Computed values

crystal, case, method, remark, result
H₂* → 2 H* on acac-precovered Ru(10-15) (2.4 acac/nm²), "1.69 nm² cell, acac: acetylacetonate", harmonic transition-state theory on rev-vdW-DF2, this method missed its lab check on clean surfaces' barriers; it may split as it lands, log10 of the forward rate constant in s⁻¹ at 200 °C 12.8; log10 of the forward rate constant in s⁻¹ at 300 °C 12.9; log10 of the forward rate constant in s⁻¹ at 400 °C 12.9
reaction Rh(C2H4)2(acac)* → Rh(C2H4)(acac)* + C2H4* on Rh(211) precovered with 11.2 H per nm², "1.78 nm² cell, acac: acetylacetonate", harmonic transition-state theory on optB88-vdW//rev-vdW-DF2, "the same calculation in rev-vdW-DF2 missed its lab check on clean surfaces' barriers; DFT didn't follow the whole path; may be too fast, as any rise to the separated fragments isn't counted", "log10 of the forward rate constant in s⁻¹ at 200 °C 11.1; log10 of the forward rate constant in s⁻¹ at 300 °C 11.4; log10 of the forward rate constant in s⁻¹ at 400 °C 11.7; log10 of the reactive sticking probability at 300 °C, assuming no blocking by the layer 0.0"
the reaction BH3* + Cl* → BH2* + HCl* on W(110), -, harmonic transition-state theory on optB88-vdW//rev-vdW-DF2, the same calculation in rev-vdW-DF2 missed its lab check on barriers, "log10 k_fwd (s⁻¹ per site, unit coverages) at 200 °C -8.8; log10 k_fwd (s⁻¹ per site, unit coverages) at 300 °C -4.6; log10 k_fwd (s⁻¹ per site, unit coverages) at 400 °C -1.6; log10 of the site-normalized backward rate constant in s⁻¹ at unit coverages, 300 °C 11.4"
cyclo[C(CHO)CHCHCHCH]* + O* → cyclo[C(CO)CHCHCHCH]* + OH* on Pt(111), -, harmonic transition-state theory on r²SCAN+rVV10//rev-vdW-DF2, the same calculation in rev-vdW-DF2 missed its lab check on barriers, "log10 k_fwd (s⁻¹ per site, unit coverages) at 200 °C -0.8; log10 k_fwd (s⁻¹ per site, unit coverages) at 300 °C 1.6; log10 k_fwd (s⁻¹ per site, unit coverages) at 400 °C 3.4; log10 of the site-normalized backward rate constant in s⁻¹ at unit coverages, 300 °C -2.1"
elementary step HCOOH* → HCO* + OH* over Ir(111) in the presence of 3.9 preadsorbed CO species per nm², 1.03 nm² cell, harmonic transition-state theory on rev-vdW-DF2, this method missed its lab check on clean surfaces' barriers, "log10 of the forward rate constant in s⁻¹ at 200 °C 7.3; log10 of the forward rate constant in s⁻¹ at 300 °C 8.1; log10 of the forward rate constant in s⁻¹ at 400 °C 8.7; log10 of the site-normalized backward rate constant in s⁻¹ at unit coverages, 300 °C 10.8"
reaction MoO2(acac)2* → MoO2(CH3C(O)CC(CH3)O)(acac)* + H* on Mo(110) precovered with 4.6 O per nm², "1.75 nm² cell, acac: acetylacetonate", harmonic transition-state theory on optB88-vdW//rev-vdW-DF2, "the same calculation in rev-vdW-DF2 missed its lab check on clean surfaces' barriers; may be too fast, as any rise to the separated fragments isn't counted", "log10 of the forward rate constant in s⁻¹ at 200 °C 6.9; log10 of the forward rate constant in s⁻¹ at 300 °C 8.0; log10 of the forward rate constant in s⁻¹ at 400 °C 8.8; log10 of the reactive sticking probability at 300 °C, assuming no blocking by the layer 0.0"
dissociation of adsorbed SiHF₃ into adsorbed SiF₃ and H on the Co/Si-terminated CoSi₂(110) surface, -, harmonic transition-state theory on r²SCAN+rVV10//rev-vdW-DF2, the same calculation in rev-vdW-DF2 missed its lab check on barriers; it probably has a faster way to split, "log10 of the forward rate constant in s⁻¹ at 200 °C 6.9; log10 of the forward rate constant in s⁻¹ at 300 °C 7.8; log10 of the forward rate constant in s⁻¹ at 400 °C 8.4; log10 of the site-normalized backward rate constant in s⁻¹ at unit coverages, 300 °C 0.0; log10 of the probability of reaction per surface impingement from the gas at 300 °C -5.1"
Al(N(CH₃)₂)(CH₃)₂_ads → Al(CH₃)₂_ads + N(CH₃)₂_ads on Al-terminated D023-ZrAl₃(110), -, harmonic transition-state theory on r²SCAN+rVV10//rev-vdW-DF2, the same calculation in rev-vdW-DF2 missed its lab check on barriers, "log10 of the forward rate constant in s⁻¹ at 200 °C 2.1; log10 of the forward rate constant in s⁻¹ at 300 °C 4.1; log10 of the forward rate constant in s⁻¹ at 400 °C 5.5; log10 of the site-normalized backward rate constant in s⁻¹ at unit coverages, 300 °C 2.6; log10 of the probability of reaction per surface impingement from the gas at 300 °C 0.0"
reaction Ru(chd)(CO)3* → Ru(cyclo[CH2CHCHCHCHCH])(CO)3* + H* on Al-terminated RuAl(100) precovered with 14.9 Al per nm², "1.61 nm² cell, chd: 1,3-cyclohexadiene", harmonic transition-state theory on optB88-vdW//rev-vdW-DF2, "the same calculation in rev-vdW-DF2 missed its lab check on clean surfaces' barriers; the surface itself rearranges; the layer is metastable; may be too fast, as any rise to the separated fragments isn't counted", log10 of the forward rate constant in s⁻¹ at 200 °C -1.8; log10 of the forward rate constant in s⁻¹ at 300 °C 0.9; log10 of the forward rate constant in s⁻¹ at 400 °C 2.9
reaction Al(C2H5)2(dmap)* → Al(C2H5)(dmap)* + C2H5* on Al-terminated θ-CuAl2(001), dmap: 1-dimethylamino-2-propoxide, harmonic transition-state theory on RPBE//rev-vdW-DF2, -, "log10 of the forward rate constant in s⁻¹ at 200 °C 7.3; log10 of the forward rate constant in s⁻¹ at 300 °C 8.2; log10 of the forward rate constant in s⁻¹ at 400 °C 8.9; log10 of the site-normalized backward rate constant in s⁻¹ at unit coverages, 300 °C 2.7; log10 of the probability of reaction per surface impingement from the gas at 300 °C -10.0"
Si₂Cl₆* → 2 SiCl₃* at the Si-terminated tetragonal MoSi₂(112) surface covered beforehand by 9.7 O per square nanometre, 1.24 nm² cell, harmonic transition-state theory on RPBE//rev-vdW-DF2, "the surface itself rearranges; the layer rearranges into a lower form than its reference; counts from the reactant's rearranged layer; the top may be too high, as its layer is in a higher form than the reactant's; the search may have missed a lower arrangement of the layer; may include a further rebuilding of the surface; a lower path may have been missed; only an estimate, as no saddle converged; may be too fast, as any rise to the separated fragments isn't counted; the reactant is unbound in this method, so this means little", log10 of the forward rate constant in s⁻¹ at 200 °C -15.7; log10 of the forward rate constant in s⁻¹ at 300 °C -10.9; log10 of the forward rate constant in s⁻¹ at 400 °C -7.5
reaction Al(CH3)(Cp)* → Al(CH3)* + (Cp)* on Al/Co-terminated CoAl(110), -, harmonic transition-state theory on r²SCAN+rVV10//rev-vdW-DF2, "the same calculation in rev-vdW-DF2 missed its lab check on barriers; an adsorbate's ring lies on the surface, and has nearly left its metal; the energy of spin polarization is rev-vdW-DF2's; the slab's lower magnetic state isn't used", log10 of the forward rate constant in s⁻¹ at 200 °C 6.7; log10 of the forward rate constant in s⁻¹ at 300 °C 7.9; log10 of the forward rate constant in s⁻¹ at 400 °C 8.7
surface reaction Ta(CH₃O)₄N(ads) + H(ads) → Ta(CH₃O)₃N(ads) + CH₃OH(ads) on N-terminated ε-TaN(10-11), -, harmonic transition-state theory on rev-vdW-DF2, "this method missed its lab check on barriers; the saddle is only one stage's, and another may be higher; a lower path, on which other bonds change too, may exist; a much lower path may exist; DFT didn't follow the whole path", "log10 k_fwd (s⁻¹ per site, unit coverages) at 200 °C -6.8; log10 k_fwd (s⁻¹ per site, unit coverages) at 300 °C -3.2; log10 k_fwd (s⁻¹ per site, unit coverages) at 400 °C -0.7; log10 of the site-normalized backward rate constant in s⁻¹ at unit coverages, 300 °C 1.0"
Mo(NH₂)I₂* → Mo(HI)(NH)I* on the Mo/N-terminated β-Mo₂N(001) surface, -, harmonic transition-state theory on RPBE//rev-vdW-DF2, the program warned about an electronic state, log10 of the forward rate constant in s⁻¹ at 200 °C -10.2; log10 of the forward rate constant in s⁻¹ at 300 °C -5.9; log10 of the forward rate constant in s⁻¹ at 400 °C -3.0; base-10 logarithm of the reverse reaction rate constant in s⁻¹ at 300 °C 7.2
dissociation of adsorbed SiCl₂F into adsorbed SiClF and Cl on the Si/Ti-terminated Ti₅Si₃(0001) surface, -, harmonic transition-state theory on rev-vdW-DF2, this method missed its lab check on barriers; the program warned about an electronic state, "log10 of the forward rate constant in s⁻¹ at 200 °C 4.8; log10 of the forward rate constant in s⁻¹ at 300 °C 6.2; log10 of the forward rate constant in s⁻¹ at 400 °C 7.1; log10 of the site-normalized backward rate constant in s⁻¹ at unit coverages, 300 °C -5.6"
"surface reaction Al(CH₃)₂Cl(ads) → Al(CH₃)₂(ads) + Cl(ads) on IrAl(110) (Al/Ir termination, Al precoverage 3.9 nm⁻²)", 1.02 nm² cell, harmonic transition-state theory on rev-vdW-DF2, "this method missed its lab check on clean surfaces' barriers; it may split as it lands; may be too fast, as any rise to the separated fragments isn't counted", log10 of the forward rate constant in s⁻¹ at 200 °C 9.4; log10 of the forward rate constant in s⁻¹ at 300 °C 10.1; log10 of the forward rate constant in s⁻¹ at 400 °C 10.6
"SiH₃N(CH₃)₂* → SiH₂N(CH₃)₂* + H* on F-precovered, Si-terminated TaSi₂(10-12) (15.7 F/nm²)", 1.53 nm² cell, harmonic transition-state theory on RPBE//rev-vdW-DF2, "the surface itself rearranges; the layer rearranges into a lower form than its reference; it may split as it lands; the layer has a lower arrangement that the search missed; the barrier may be too high, as the path starts above the reactants' lowest state; counts from the reactant's rearranged layer; the top may be too high, as its layer is in a higher form than the reactant's; the search may have missed a lower arrangement of the layer; may include a further rebuilding of the surface; may be too fast, as any rise to the separated fragments isn't counted", log10 of the forward rate constant in s⁻¹ at 200 °C -4.4; log10 of the forward rate constant in s⁻¹ at 300 °C -1.4; log10 of the forward rate constant in s⁻¹ at 400 °C 0.7
the reaction AlH(Cp)* → Al(Cp)* + H* on Al-terminated NiAl(100), -, harmonic transition-state theory on optB88-vdW//rev-vdW-DF2, "the same calculation in rev-vdW-DF2 missed its lab check on barriers; an adsorbate's ring lies on the surface, and has nearly left its metal", "log10 of the forward rate constant in s⁻¹ at 200 °C 6.9; log10 of the forward rate constant in s⁻¹ at 300 °C 8.0; log10 of the forward rate constant in s⁻¹ at 400 °C 8.9; log10 of the site-normalized backward rate constant in s⁻¹ at unit coverages, 300 °C 7.7"
"C54-TiSi₂(111) surface step SiH₃N(CH₃)₂(a) → SiH₂N(CH₃)₂(a) + H(a) (Si-terminated, 1.7 C₆H₆/nm² preadsorbed)", 1.82 nm² cell, harmonic transition-state theory on optB88-vdW//rev-vdW-DF2, "the same calculation in rev-vdW-DF2 missed its lab check on clean surfaces' barriers; may be too fast, as any rise to the separated fragments isn't counted", log10 of the forward rate constant in s⁻¹ at 200 °C 12.9; log10 of the forward rate constant in s⁻¹ at 300 °C 13.0; log10 of the forward rate constant in s⁻¹ at 400 °C 13.0
reaction Al(C2H5)(acac)* → Al(C2H5)* + acac* on Al/Cu-terminated η2-CuAl(001) (axes b < c < a), acac: acetylacetonate, harmonic transition-state theory on optB88-vdW//rev-vdW-DF2, the same calculation in rev-vdW-DF2 missed its lab check on barriers, "log10 of the forward rate constant in s⁻¹ at 200 °C -4.0; log10 of the forward rate constant in s⁻¹ at 300 °C -0.6; log10 of the forward rate constant in s⁻¹ at 400 °C 1.8; log10 of the site-normalized backward rate constant in s⁻¹ at unit coverages, 300 °C 7.5"
SiH₃Cl* → SiH₃* + Cl* on Si-terminated Mo₃Si(110) with 8.9 Si/nm² preadsorbed, 1.35 nm² cell, harmonic transition-state theory on rev-vdW-DF2, this method missed its lab check on clean surfaces' barriers, "log10 of the forward rate constant in s⁻¹ at 200 °C 6.4; log10 of the forward rate constant in s⁻¹ at 300 °C 7.3; log10 of the forward rate constant in s⁻¹ at 400 °C 7.9; log10 of the site-normalized backward rate constant in s⁻¹ at unit coverages, 300 °C 0.5; log10 of the probability of reaction per surface impingement from the gas at 300 °C -4.4"
surface reaction cyclo[CH(SiCl₂)CHCHCHCH](ads) → Cp(ads) + SiCl₂(ads) on Si-terminated HfSi(210) (b < c < a setting), -, harmonic transition-state theory on rev-vdW-DF2, this method missed its lab check on barriers, "log10 of the forward rate constant in s⁻¹ at 200 °C 8.3; log10 of the forward rate constant in s⁻¹ at 300 °C 9.2; log10 of the forward rate constant in s⁻¹ at 400 °C 9.8; log10 of the site-normalized backward rate constant in s⁻¹ at unit coverages, 300 °C 5.8"
the reaction HfH(NH2)(Cp)* → HfH(NH2)* + (Cp)* on Hf/N-terminated HfN(100), -, harmonic transition-state theory on rev-vdW-DF2, this method missed its lab check on barriers; a much lower path may exist; DFT didn't follow the whole path, "log10 of the forward rate constant in s⁻¹ at 200 °C -3.1; log10 of the forward rate constant in s⁻¹ at 300 °C -0.2; log10 of the forward rate constant in s⁻¹ at 400 °C 1.7; log10 of the site-normalized backward rate constant in s⁻¹ at unit coverages, 300 °C 6.7"
the reaction cyclo[CH2CH2CH2CH2CH2]* → cyclo[CH2CH2CH2CH2CH]* + H* on Si-terminated Mo5Si3(110), -, harmonic transition-state theory on r²SCAN+rVV10//rev-vdW-DF2, the same calculation in rev-vdW-DF2 missed its lab check on barriers, "log10 of the forward rate constant in s⁻¹ at 200 °C 2.2; log10 of the forward rate constant in s⁻¹ at 300 °C 3.8; log10 of the forward rate constant in s⁻¹ at 400 °C 4.9; log10 of the site-normalized backward rate constant in s⁻¹ at unit coverages, 300 °C 1.9; log10 of the probability of reaction per surface impingement from the gas at 300 °C -8.0"